First-principles data

La2Pt3ZnGe4 (#115) was studied in r2SCAN, where its electron occupation of the 3d subshell per zinc atom equals 9.9, its mean energy of the filled zinc 3d states measured from the Fermi level equals -7.63 eV, its electron occupation of the 4s subshell per germanium atom equals 1.4, its mean energy of the filled germanium 4s states measured from the Fermi level equals -9.02 eV, its electron occupation of the 4p subshell per germanium atom equals 2.9 and its mean energy of the filled germanium 4p states measured from the Fermi level equals -3.53 eV. Within r²SCAN+rVV10, GaSiTe (#166) is found to have an electron occupation of the 4s subshell per gallium atom of 1.1, a centre of gravity of the occupied Ga 4s states with respect to the top of the valence band of -7.28 eV, an electron occupation of the 4p subshell per gallium atom of 1.9, an electron occupation of the 3p subshell per silicon atom of 2.8, a centre of gravity of the occupied Si 3p states with respect to the top of the valence band of -3.79 eV and an electron occupation of the 5s subshell per tellurium atom of 1.7. K2Mn2US6 (#12) was studied in r2SCAN, where its electron occupation of the 3p subshell per potassium atom equals 6.0, its mean energy of the filled potassium 3p states measured from the Fermi level equals -14.22 eV, its electron occupation of the 3d subshell per manganese atom equals 5.2, its mean energy of the filled manganese 3d states measured from the Fermi level equals -3.35 eV, its electron occupation of the 6d subshell per uranium atom equals 2.6 and its electron occupation of the 5f subshell per uranium atom equals 2.8. Within r2SCAN, CdV2O6 (C2/m) is found to have an electron occupation of the 4d subshell per cadmium atom of 9.9, a centre of gravity of the occupied Cd 4d states with respect to the top of the valence band of -5.85 eV, an electron occupation of the 3d subshell per vanadium atom of 2.9, a centre of gravity of the occupied V 3d states with respect to the top of the valence band of -2.99 eV, an electron occupation of the 2p subshell per oxygen atom of 4.8 and a centre of gravity of the occupied O 2p states with respect to the top of the valence band of -2.09 eV. Within r²SCAN+rVV10, CH3O7PrS (#78) is found to have an electron occupation of the 5d subshell per praseodymium atom of 1.1, a centre of gravity of the occupied Pr 5d states with respect to the top of the valence band of -3.85 eV, an electron occupation of the 1s subshell per hydrogen atom of 0.5, a centre of gravity of the occupied H 1s states with respect to the top of the valence band of -6.11 eV, an electron occupation of the 2p subshell per carbon atom of 1.9 and a centre of gravity of the occupied C 2p states with respect to the top of the valence band of -5.87 eV. ScRhGa5 (#123) was studied in r2SCAN, where its electron occupation of the 4p subshell per gallium atom equals 2.0 and its mean energy of the filled gallium 4p states measured from the Fermi level equals -3.93 eV. Within r²SCAN+U, Ni2Fe3P6TeO24 (#146) is found to have an electron occupation of the 5s subshell per tellurium atom of 1.3, a centre of gravity of the occupied Te 5s states with respect to the top of the valence band of -9.67 eV, an electron occupation of the 5p subshell per tellurium atom of 1.6, a centre of gravity of the occupied Te 5p states with respect to the top of the valence band of -7.50 eV, an electron occupation of the 2p subshell per oxygen atom of 5.0 and a centre of gravity of the occupied O 2p states with respect to the top of the valence band of -3.77 eV. TiPt5Al (P4/mmm) was studied in r2SCAN, where its electron occupation of the 3d subshell per titanium atom equals 2.7, its mean energy of the filled titanium 3d states measured from the Fermi level equals -2.84 eV, its electron occupation of the 5d subshell per platinum atom equals 9.0, its mean energy of the filled platinum 5d states measured from the Fermi level equals -3.44 eV, its electron occupation of the 3p subshell per aluminum atom equals 2.3 and its mean energy of the filled aluminum 3p states measured from the Fermi level equals -3.87 eV. Within r2SCAN, HfTiRh2Sb2 (#6) is found to have an electron occupation of the 5s subshell per antimony atom of 1.5, a centre of gravity of the occupied Sb 5s states with respect to the top of the valence band of -10.11 eV, an electron occupation of the 5p subshell per antimony atom of 3.6 and a centre of gravity of the occupied Sb 5p states with respect to the top of the valence band of -3.49 eV. La4GaSnO (#63) was studied in r2SCAN, where its electron occupation of the 5d subshell per lanthanum atom equals 1.9, its mean energy of the filled lanthanum 5d states measured from the Fermi level equals -2.05 eV, its electron occupation of the 4f subshell per lanthanum atom equals 0.2, its mean energy of the filled lanthanum 4f states measured from the Fermi level equals -2.07 eV, its electron occupation of the 4s subshell per gallium atom equals 1.2 and its mean energy of the filled gallium 4s states measured from the Fermi level equals -5.78 eV. C14H18Co2N2O14 (#2) was studied in r²SCAN+U+rVV10, where its electron occupation of the 2p subshell per carbon atom equals 2.4, its centre of gravity of the occupied C 2p states with respect to the top of the valence band equals -5.33 eV, its electron occupation of the 2p subshell per oxygen atom equals 4.9 and its centre of gravity of the occupied O 2p states with respect to the top of the valence band equals -3.88 eV. Within r2SCAN, VFeAlC (#164) is found to have an electron occupation of the 3d subshell per vanadium atom of 3.9, a mean energy of the filled vanadium 3d states measured from the Fermi level of -2.69 eV, an electron occupation of the 3d subshell per iron atom of 6.7, a mean energy of the filled iron 3d states measured from the Fermi level of -3.09 eV, an electron occupation of the 3p subshell per aluminum atom of 2.3 and a mean energy of the filled aluminum 3p states measured from the Fermi level of -3.97 eV. C20H14MnO10 (#2) was studied in r²SCAN+rVV10, where its electron occupation of the 3d subshell per manganese atom equals 5.2, its centre of gravity of the occupied Mn 3d states with respect to the top of the valence band equals -1.89 eV, its electron occupation of the 1s subshell per hydrogen atom equals 0.5, its centre of gravity of the occupied H 1s states with respect to the top of the valence band equals -7.36 eV, its electron occupation of the 2p subshell per carbon atom equals 2.3 and its centre of gravity of the occupied C 2p states with respect to the top of the valence band equals -6.32 eV. La2CuAl3 (P63/mmc) was studied in r2SCAN, where its electron occupation of the 3p subshell per aluminum atom equals 2.1 and its mean energy of the filled aluminum 3p states measured from the Fermi level equals -2.50 eV. C8H16I4O4U (#14) was studied in r²SCAN+rVV10, where its electron occupation of the 6d subshell per uranium atom equals 2.0, its centre of gravity of the occupied U 6d states with respect to the top of the valence band equals -3.50 eV, its electron occupation of the 5f subshell per uranium atom equals 2.9, its centre of gravity of the occupied U 5f states with respect to the top of the valence band equals -0.46 eV, its electron occupation of the 1s subshell per hydrogen atom equals 0.7 and its centre of gravity of the occupied H 1s states with respect to the top of the valence band equals -5.70 eV. Within r2SCAN, Mg3Ni2RhIn3 (#189) is found to have an electron occupation of the 5p subshell per indium atom of 2.7 and a mean energy of the filled indium 5p states measured from the Fermi level of -3.22 eV. Within r2SCAN, SrNiPt (#194) is found to have an electron occupation of the 3d subshell per nickel atom of 8.9, a mean energy of the filled nickel 3d states measured from the Fermi level of -1.18 eV, an electron occupation of the 5d subshell per platinum atom of 9.3 and a mean energy of the filled platinum 5d states measured from the Fermi level of -2.94 eV. double perovskite Ca2MgTeO6 was studied in r2SCAN, where its electron occupation of the 5s subshell per tellurium atom equals 0.6, its centre of gravity of the occupied Te 5s states with respect to the top of the valence band equals -8.77 eV, its electron occupation of the 5p subshell per tellurium atom equals 1.2, its centre of gravity of the occupied Te 5p states with respect to the top of the valence band equals -4.89 eV, its electron occupation of the 2p subshell per oxygen atom equals 5.2 and its centre of gravity of the occupied O 2p states with respect to the top of the valence band equals -1.79 eV. Within r2SCAN, Y2NiAl4Ge2 (#139) is found to have an electron occupation of the 4s subshell per germanium atom of 1.3, a mean energy of the filled germanium 4s states measured from the Fermi level of -9.13 eV, an electron occupation of the 4p subshell per germanium atom of 3.0 and a mean energy of the filled germanium 4p states measured from the Fermi level of -3.30 eV. Sc6Rh5Ge (Immm) was studied in r2SCAN, where its electron occupation of the 3d subshell per scandium atom equals 1.8, its mean energy of the filled scandium 3d states measured from the Fermi level equals -2.57 eV, its electron occupation of the 4d subshell per rhodium atom equals 8.4, its mean energy of the filled rhodium 4d states measured from the Fermi level equals -2.82 eV, its electron occupation of the 4s subshell per germanium atom equals 1.5 and its mean energy of the filled germanium 4s states measured from the Fermi level equals -9.08 eV. Within r2SCAN, Y2NiPd3Al4 (#115) is found to have an electron occupation of the 4d subshell per yttrium atom of 1.9, a mean energy of the filled yttrium 4d states measured from the Fermi level of -2.31 eV, an electron occupation of the 3d subshell per nickel atom of 8.9, a mean energy of the filled nickel 3d states measured from the Fermi level of -1.86 eV, an electron occupation of the 4d subshell per palladium atom of 9.3 and a mean energy of the filled palladium 4d states measured from the Fermi level of -3.94 eV. Within r2SCAN, YTiAsO (#129) is found to have an electron occupation of the 4d subshell per yttrium atom of 1.4, a mean energy of the filled yttrium 4d states measured from the Fermi level of -4.61 eV, an electron occupation of the 3d subshell per titanium atom of 3.0, a mean energy of the filled titanium 3d states measured from the Fermi level of -1.72 eV, an electron occupation of the 4s subshell per arsenic atom of 1.6 and a mean energy of the filled arsenic 4s states measured from the Fermi level of -11.39 eV. Ca2CuAu (Amm2) was studied in r2SCAN, where its electron occupation of the 3d subshell per copper atom equals 9.9, its mean energy of the filled copper 3d states measured from the Fermi level equals -2.87 eV, its electron occupation of the 5d subshell per gold atom equals 9.8 and its mean energy of the filled gold 5d states measured from the Fermi level equals -5.08 eV. AgRhSnS3 (#63) was studied in r2SCAN, where its electron occupation of the 5p subshell per tin atom equals 2.1, its electron occupation of the 3p subshell per sulfur atom equals 4.5 and its mean energy of the filled sulfur 3p states measured from the Fermi level equals -3.48 eV. Within r2SCAN, Sr2Mg2Ni15 (#166) is found to have an electron occupation of the 3d subshell per nickel atom of 8.9 and a mean energy of the filled nickel 3d states measured from the Fermi level of -1.91 eV. Cu3GeF8 (#21) was studied in r²SCAN+U, where its electron occupation of the 2p subshell per fluorine atom equals 5.6 and its mean energy of the filled fluorine 2p states measured from the Fermi level equals -6.23 eV. Within r2SCAN, Ba3LuB9O18 (#176) is found to have an electron occupation of the 2p subshell per boron atom of 1.1, a centre of gravity of the occupied B 2p states with respect to the top of the valence band of -4.85 eV, an electron occupation of the 2p subshell per oxygen atom of 5.0 and a centre of gravity of the occupied O 2p states with respect to the top of the valence band of -2.77 eV. Within r2SCAN, Mg6AlSn (#38) is found to have an electron occupation of the 3p subshell per aluminum atom of 3.1, a mean energy of the filled aluminum 3p states measured from the Fermi level of -2.83 eV, an electron occupation of the 5s subshell per tin atom of 1.7, a mean energy of the filled tin 5s states measured from the Fermi level of -7.44 eV, an electron occupation of the 5p subshell per tin atom of 3.8 and a mean energy of the filled tin 5p states measured from the Fermi level of -3.10 eV. CaTi2O5 (#63) was studied in r2SCAN, where its electron occupation of the 3d subshell per titanium atom equals 2.0, its centre of gravity of the occupied Ti 3d states with respect to the top of the valence band equals -2.52 eV, its electron occupation of the 2p subshell per oxygen atom equals 4.9 and its centre of gravity of the occupied O 2p states with respect to the top of the valence band equals -1.92 eV. Within r²SCAN+rVV10, NaCSO3Cl3·H2O (#14) is found to have an electron occupation of the 1s subshell per hydrogen atom of 0.4, a centre of gravity of the occupied H 1s states with respect to the top of the valence band of -6.13 eV, an electron occupation of the 2p subshell per carbon atom of 2.2, a centre of gravity of the occupied C 2p states with respect to the top of the valence band of -5.36 eV, an electron occupation of the 3p subshell per sulfur atom of 1.6 and a centre of gravity of the occupied S 3p states with respect to the top of the valence band of -6.28 eV. Within r²SCAN+U, AcNpTiO6 (#149) is found to have an electron occupation of the 6d subshell per actinium atom of 0.9, a centre of gravity of the occupied Ac 6d states with respect to the top of the valence band of -3.87 eV, an electron occupation of the 5f subshell per actinium atom of 0.4, a centre of gravity of the occupied Ac 5f states with respect to the top of the valence band of -3.17 eV, an electron occupation of the 6d subshell per neptunium atom of 1.5 and a centre of gravity of the occupied Np 6d states with respect to the top of the valence band of -4.38 eV. LiNd2Si2 (P4/mbm) was studied in r2SCAN, where its electron occupation of the 5d subshell per neodymium atom equals 2.2, its mean energy of the filled neodymium 5d states measured from the Fermi level equals -1.87 eV, its electron occupation of the 3p subshell per silicon atom equals 3.1 and its mean energy of the filled silicon 3p states measured from the Fermi level equals -2.06 eV.